Calculated properties

[r2SCAN] Eu7H12Cl2 in P-6: m_e* (DOS) = 3.1 m_0, N_c at 300 K = 1.4e+20 cm⁻³, E(next same-spin CB) − E(lowest CB) = 0.03 eV, opposite-spin CB edge relative to the overall CB minimum = 0.65 eV, DOS effective mass m*_DOS (holes) = 49 m_0, VB effective density of states at 300 K = 8.7e+21 cm⁻³
[r²SCAN+U] In2VF6 in P2_1/c: m_e* (DOS) = 3.8 m_0, N_c at 300 K = 1.9e+20 cm⁻³, E(next same-spin CB) − E(lowest CB) = 0.02 eV, m_h* = 1.3 m_0, DOS effective mass m*_DOS (holes) = 3.3 m_0, VB effective density of states at 300 K = 1.5e+20 cm⁻³
[r²SCAN+rVV10] SrPdTe in I4_1md: m_e* (DOS) = 3.5 m_0, N_c at 300 K = 1.6e+20 cm⁻³, energy separation to the next conduction band = 0.00 eV, m_h* = 0.44 m_0, DOS effective mass m*_DOS (holes) = 1.3 m_0, VB effective density of states at 300 K = 3.5e+19 cm⁻³
[r2SCAN] Ba2ScF8 in C2/m: m_e* (DOS) = 6.7 m_0, N_c at 300 K = 4.4e+20 cm⁻³, m_h* = 15 m_0, DOS effective mass m*_DOS (holes) = 21 m_0, VB effective density of states at 300 K = 2.4e+21 cm⁻³, energy separation to the next valence band of the same spin = 0.00 eV